Computed values

According to RPBE on rescaled r2SCAN geometries, the C-C pair (C off-centre on a vacant Ni site) in NiAl (space group Pm-3m) (CsCl type structure, 108-site supercell, 3.18 Å apart, on lattice sites 2.86 Å apart, sharing 1 host neighbour, each C beside 1 Ni and 4 Al) (remark: not checked against measurements; the lone C has another site of nearly the same energy; may include binding to the vacancy beside C) has an E_b (positive if bound) of 0.240 eV.
According to rev-vdW-DF2 on r2SCAN+rVV10 geometries, single Au atom on Se-deficient freestanding monolayer 1T-HfSe2, with a closest pair of Se atoms removed from the top and bottom surfaces (remark: the same calculation in r2SCAN+rVV10 missed its lab check; the empty opening is metastable) has an E_sheet + E_free atom − E_sheet+atom at the most stable site of 4.50 eV, an energy at the top of the pass-through barrier, relative to the atom far from the sheet of -3.62 eV, an energy at the most stable site relative to an adatom on the pristine sheet of -3.06 eV and a saddle-point energy for permeation through the sheet, relative to an adatom on the pristine sheet of -2.17 eV.
According to r²SCAN, a pair of substitutional In and Pd atoms on the Cu sublattice of Cu (space group Fm-3m) (supercell of 108 sites, pair distance 4.41 Å, ideal sites 4.37 Å apart, 2 shared host neighbours) (remark: this method missed its lab check on indium's pairs in Cu and Ag) has an E_b (positive if bound) of 0.008 eV.
According to RPBE on r2SCAN+rVV10 geometries, single Rh atom on S-deficient freestanding monolayer 1H-WS2, one S atom removed from the top surface (remark: the same calculation in r2SCAN+rVV10 missed its lab check) has an E_sheet + E_free atom − E_sheet+atom at the most stable site of 3.91 eV, an energy at the top of the pass-through barrier, relative to the atom far from the sheet of 1.83 eV, an energy at the most stable site relative to an adatom on the pristine sheet of -1.87 eV and a saddle-point energy for permeation through the sheet, relative to an adatom on the pristine sheet of 3.88 eV.